Calculated properties

4H-SiC, Rh dopant on a C site (Rh_C), 4H polytype, quasi-cubic (k) C site, charge -1, Rh relaxed off the site
functional: r2SCAN
distance r(Rh–Si) to the 3 nearest Si atoms adjacent to Rh or to its site before relaxation: 2.22 Å
Rh–Si bond-stretching force constant k (3 closest Si among the neighbours of Rh and of its original site): 13.0 eV/Å²
d(Rh–Si) for the 4th closest Si atom among the neighbours of Rh and of its initial site: 2.25 Å
k_stretch(Rh–Si) for the 4th closest Si to Rh among those adjacent to it or to its initial site: 12.3 eV/Å²